At the r2SCAN level, PdY6Se5 in No. 12 shows a stiffness matrix element C44 of 56.2 GPa, a stiffness matrix element C55 of 57.6 GPa, a stiffness matrix element C66 of 43.9 GPa, a stiffness matrix element C15 of -17.9 GPa, a stiffness matrix element C25 of 19.5 GPa and a stiffness matrix element C35 of 0.3 GPa.
At the r2SCAN level, In2Ni4LaCa in No. 25 shows a stiffness matrix element C44 of 11.5 GPa, a stiffness matrix element C55 of 43.5 GPa and a stiffness matrix element C66 of 67.5 GPa.
At the r2SCAN level, Rh5LaGe2 in No. 71 shows a stiffness matrix element C11 of 216 GPa, a stiffness matrix element C12 of 131 GPa, a stiffness matrix element C13 of 124 GPa, a stiffness matrix element C22 of 289 GPa, a stiffness matrix element C23 of 151 GPa and a stiffness matrix element C33 of 242 GPa.
According to r2SCAN, AlCa4P in No. 13 has a stiffness matrix element C46 of 2.9 GPa.
According to r2SCAN+U, Fe5Nb(PO4)6 in P1 has a stiffness matrix element C44 of 54.2 GPa, a stiffness matrix element C55 of 47.9 GPa, a stiffness matrix element C66 of 49.3 GPa, a stiffness matrix element C14 of -0.9 GPa, a stiffness matrix element C15 of -5.5 GPa and a stiffness matrix element C16 of -5.6 GPa.
According to r2SCAN, Rh12SrSi6 in No. 166 has a stiffness matrix element C11 of 271 GPa, a stiffness matrix element C12 of 136 GPa, a stiffness matrix element C13 of 105 GPa, a stiffness matrix element C33 of 286 GPa, a stiffness matrix element C44 of 53.0 GPa and a stiffness matrix element C14 of -26.8 GPa.
At the r2SCAN+rVV10 level, C14H8Br2 in No. 4 shows a stiffness matrix element C11 of 21.8 GPa, a stiffness matrix element C12 of 8.1 GPa, a stiffness matrix element C13 of 8.3 GPa, a stiffness matrix element C22 of 16.2 GPa, a stiffness matrix element C23 of 8.0 GPa and a stiffness matrix element C33 of 30.1 GPa.
According to r2SCAN, Nb2ScMgN4 in No. 10 has a stiffness matrix element C11 of 461 GPa, a stiffness matrix element C12 of 136 GPa, a stiffness matrix element C13 of 154 GPa, a stiffness matrix element C22 of 463 GPa, a stiffness matrix element C23 of 150 GPa and a stiffness matrix element C33 of 449 GPa.
According to r2SCAN+rVV10, C2H7CeO8S in No. 2 has a stiffness matrix element C45 of 0.8 GPa, a stiffness matrix element C46 of 4.4 GPa and a stiffness matrix element C56 of -0.9 GPa.
At the r2SCAN level, Sn2Ni4Ca in No. 140 shows a stiffness matrix element C11 of 166 GPa, a stiffness matrix element C12 of 83.4 GPa, a stiffness matrix element C13 of 94.5 GPa, a stiffness matrix element C33 of 225 GPa, a stiffness matrix element C44 of 49.3 GPa and a stiffness matrix element C66 of 11.5 GPa.
At the r2SCAN+rVV10 level, NbCl4 in No. 12 shows a stiffness matrix element C44 of 7.8 GPa, a stiffness matrix element C55 of 5.0 GPa, a stiffness matrix element C66 of 8.1 GPa, a stiffness matrix element C15 of -2.6 GPa, a stiffness matrix element C25 of 1.1 GPa and a stiffness matrix element C35 of 0.4 GPa.
At the r2SCAN+rVV10 level, Zr2CrIn2Se6 in No. 12 shows a stiffness matrix element C46 of -3.8 GPa.